Simulation summary

| crystal | symmetry | theory | remark | energy of mixing from Ag5Cu and Li5Cu in the Amm2 structure [meV/atom] |
|---|---|---|---|---|
| LiAg4Cu | No. 38 | HSE06 | doubtful: the cell and its end members may not have kept one structure | -65.04 |
| Li4AgCu | Amm2 | r2SCAN+SOC | doubtful: it includes the strain energy of another functional's geometry | -88.86 |